First-principles data

SnZn4La2Ge3 in No. 21 | r2SCAN meta-GGA | density of states N(E) averaged over approximately EF ± 0.4 eV 0.364 states/eV per atom
Nb3Ti5C8 in R3m, Sc substituting for Ti (site 4 of 5), 6.67% Sc | HSE06 hybrid DFT | density of states N(E) averaged over approximately EF ± 0.4 eV 0.197 states/eV per atom
Zn6Cu2Mg in No. 12 | MS-PBEl | density of states N(E) averaged over approximately EF ± 0.4 eV 0.262 states/eV per atom
AlNiHf4 in No. 97 | DFT-LDA | density of states N(E) averaged over approximately EF ± 0.4 eV 1.163 states/eV per atom
Ga3CdZn2V in No. 12 | DFT (PBEsol) | density of states N(E) averaged over approximately EF ± 0.4 eV 0.324 states/eV per atom | Hill shear modulus 57.71 GPa | Young's modulus (Voigt–Reuss–Hill average) 145.0 GPa | frequency of the highest optical mode at Γ in the computed cell 274.8 cm⁻¹ | Hill-averaged Poisson ratio 0.256 | longitudinal wave velocity of the polycrystalline aggregate 4.911 km s⁻¹
W3Hf3C4Si2 in No. 156, neutral Hf vacancy (site 3 of 3), 48-site supercell | MVS (remark: doubtful: the cells may differ in a second way, such as a distortion that only some of them made, so their differences needn't come from the stated change) | density of states N(E) averaged over approximately EF ± 0.4 eV 0.363 states/eV per atom
Fe4Pt5 in I4/mmm, neutral Pt vacancy (next to 6 Fe and 6 Pt), 27-atom cell | r2SCAN meta-GGA | density of states N(E) averaged over approximately EF ± 0.4 eV 0.722 states/eV per atom | near-EF spin polarization -50.33 % | net spin magnetic moment per cell 43.9 Bohr magnetons | largest single-site spin moment (m_max) 3.367 Bohr magnetons
VMo3S4Te4 in No. 44, neutral Te on the Mo site (3-fold site), 24-site supercell | DFT-LDA | density of states N(E) averaged over approximately EF ± 0.4 eV 0.527 states/eV per atom
Ti2Sn3Se10 in P-1, I substituting for Se (site 2 of 5), 1 in 20 | r²SCAN+D3(BJ) | density of states N(E) averaged over approximately EF ± 0.4 eV 0.163 states/eV per atom
CsCl-type PbLi, Pb-site Ag, site fraction 1/16 | AM05 | density of states N(E) averaged over approximately EF ± 0.4 eV 0.354 states/eV per atom
Heusler Ga2IrLi, Ga-site Si, site fraction 1/16 | DFT-LDA | density of states N(E) averaged over approximately EF ± 0.4 eV 0.403 states/eV per atom
RhNaF6 in No. 225, F-site O, 4.17% O-doped | DFT (PBEsol) (remark: doubtful: the average over energy may be far from the value at the Fermi level itself, and can even change the other way) | density of states N(E) averaged over approximately EF ± 0.4 eV 0.509 states/eV per atom